Calculated properties

- hexagonal rhenium [No. 194], free-standing (0001) nanofilm (thickness 1.34 nm), 6-layer slab at 300 K, current in the [112̄0] direction: DFT (r2SCAN) (remark: not checked against measurements) Sharvin conductance per unit width with E_F shifted by -0.2 eV 24.6 G₀/nm, Sharvin conductance per unit width with E_F shifted by -0.1 eV 22.0 G₀/nm, Sharvin conductance per unit width with E_F shifted by +0.1 eV 18.1 G₀/nm, Sharvin conductance per unit width with E_F shifted by +0.2 eV 16.1 G₀/nm
- Au [Fm-3m], free-standing 1.19 nm thick (111) film, 5 atomic layers, with 6.8 F atoms/nm² adsorbed in an ordered layer on the top face, 300 K, current along [1-21]: DFT (r2SCAN) (remark: not checked against measurements) ballistic-limit G/W 11.4 G₀/nm, ballistic Landauer conductance per cross-sectional area G/A 0.742 ×10¹⁵ S/m², ballistic G/A as a fraction of the bulk value 0.857, fraction of bulk conductivity at the same constant scattering time 0.719, ballistic conductance relative to the clean film along the same crystal direction 0.862